Simulation summary

HSE06 predicts that a neutral interstitial O atom (O_i) in SrMgInAl2 (Imm2) (25-atom simulation cell) has a N(E) within ~0.4 eV of E_F of 0.229 states/eV per atom. r²SCAN gives the YSc2Al (110) surface (P4mm) (9.4 Å thick) a ⟨d_NN⟩ of 2.996 Å, a z_max − z_min of the slab's atomic positions of 7.433 Å and a separation of the closest pair of atoms of 2.867 Å. PBEsol predicts that Cl substituting for N in Mg3AuN (Pm-3m) (1 in 8) (remark: doubtful) has an energy of substitution of 1.92 eV. sX-LDA gives the CdHg2Se2Te (110) surface (Cmc21) (6.6 Å thick) a calculated bandgap of 1.79 eV. HSE06 predicts that the W4Pt5Cu (110) surface (P4/mmm) (7.7 Å thick) has a vacuum work function of 4.80 eV. r²SCAN gives the (101) surface of Zr2Co2Au (P4/mbm) (10.3 Å film) a N(E) within ~0.2 eV of E_F of 0.755 states/eV per atom. HSE06 gives Rb substituting for K (3-fold site) in K7NbAs4 (Pmn21) (1 in 14) an energy of substitution of 0.08 eV. HSE06 predicts that a neutral missing S atom (v_S) in BaMgS2O8 (R-3) (48-atom simulation cell) has a calculated HOMO-LUMO gap of 3.226 eV, a total spin moment per cell of 6 μ_B and a largest on-site spin moment of 1.459 μ_B. HSE06 gives neutral antisite Zn on the Ti sublattice (Zn_Ti) (11-fold site) in Ti6ZnTe2 (P-62m) (vs. pure elements, 27 atoms/cell) (remark: doubtful: it includes the strain energy of another functional's geometry) a formation energy E_f of 1.44 eV. optB88-vdW predicts that HfSe4 (P4/mcc) has a formation energy from the elements of -0.79 eV atom⁻¹. PBEsol predicts that the (11-20) surface of BaRhO6I (P312) (5.2 Å film) has an electron affinity (EA) of 4.60 eV. PBEsol predicts that ordered Cs0.5K2.5H2F (C2/m) (remark: doubtful) has a hole effective mass (harmonic mean over directions) of 1.619 m_e. PBEsol predicts that Ba2MgAu6Si (R-3m) (remark: without LO-TO splitting) has an ω_max(Γ) of 366 cm⁻¹. PBEsol gives CaMg3Mo4O16 (C2) a ΔE_mix vs. P2/c MgMoO4 and P2/c CaMoO4 of 19.78 meV/atom. r²SCAN gives TaNb2Mo3 (Cmmm) a unit-cell parameter a of 3.221 Å, a cell parameter along the b axis of 4.617 Å and a unit cell dimension c of 13.45 Å. PET-MAD-S 1.6 (machine-learned potential) gives La3IrPt2 (C2/m) a frequency of the lowest Γ-point optical mode (negative values denote imaginary frequencies) of 48.06 cm⁻¹. LDA predicts that ScGe (Pnma) has a N(E) within ~0.4 eV of E_F of 0.521 states/eV per atom. r²SCAN+D3(BJ) predicts that Sn5Ge3P8 (Cm) has a formation energy from the elements of 0.05 eV atom⁻¹. HSE06 predicts that an Ag atom occupying a Ni lattice site (Ag_Ni) in D011 nickel trialuminide (sublattice concentration 1/8) has a N(E) within ~0.4 eV of E_F of 0.230 states/eV per atom. r²SCAN+SOC gives the Ti5Ru6Al (001) surface (Immm) (12.9 Å thick) a N(E) within ~0.2 eV of E_F of 0.483 states/eV per atom. r²SCAN+SOC gives the TiWMoAl (110) surface (F-43m) (8.8 Å thick) a N(E) within ~0.2 eV of E_F of 0.654 states/eV per atom. r²SCAN gives Zr6TiVN2 (Cm) a formation energy from the elements of -0.75 eV atom⁻¹. PBEsol predicts that the (010) surface of GeSiO4 (Cmmm) (9.2 Å film) has an electron affinity (EA) of 5.53 eV. PET-OMat-S (machine-learned potential) gives a Br atom occupying a Se lattice site (Br_Se) in Cs2NbSeCl5 (I4mm) (sublattice concentration 1/4) an energy of substitution of -0.92 eV. PBEsol+SOC gives a Sr atom occupying a La lattice site (Sr_La) (site 1 of 2) in La4MnOSe6 (P63mc) (sublattice concentration 1/8) a total spin moment per cell of 9.013 μ_B, a largest on-site spin moment of 4.118 μ_B and a magnitude of the largest atomic orbital magnetic moment of 0.026 μ_B. r²SCAN predicts that a Co atom occupying a Ni lattice site (Co_Ni) (next to 3 Ni, 6 Ru and 5 Si) in RuNiSi (P3m1) (sublattice concentration 1/12) has a unit-cell parameter a of 4.014 Å, a unit cell dimension c of 5.063 Å, an average distance from the impurity site to the 14 nearest atoms of 2.638 Å and a lattice volume change on a per-atom basis of -0.175 %. HSE06 predicts that the (010) surface of HgZn2SSe2 (Imm2) (8.1 Å film) has a ⟨d_NN⟩ of 2.402 Å, a z_max − z_min of the slab's atomic positions of 6.549 Å and a separation of the closest pair of atoms of 2.319 Å. vdW-DF-C09 gives ordered PdSe0.25S1.75 (P3m1) (remark: doubtful: it includes the strain energy of another functional's geometry) a ΔE_mix vs. P-3m1 PdSe2 and P-3m1 PdS2 of 3.008 meV/atom. PBEsol predicts that a Pd atom occupying a Ni lattice site (Pd_Ni) (site 3 of 5) in Fe4Co3Ni9 (P-4m2) (11.1% Pd doping) has a N(E) within ~0.4 eV of E_F of 0.826 states/eV per atom, a degree of spin polarisation around E_F of -47.94 %, a total spin moment per cell of 21.24 μ_B and a largest on-site spin moment of 2.931 μ_B. MACE-MPA-0 (machine-learned potential) predicts that an In atom occupying a Sn lattice site (In_Sn) (site 3 of 3) in BaSn3S4 (Pm) (sublattice concentration 1/12) has an energy of substitution of 0.35 eV. HSE06 predicts that the Ni6In2N (111) surface (Fm-3m) (8.7 Å thick) (remark: doubtful: it includes the strain energy of another functional's geometry) has a γ_surf of 1.41 J/m^2. HSE06@PBE gives tetragonal YOCl (P4/nmm) a calculated bandgap of 6.65 eV.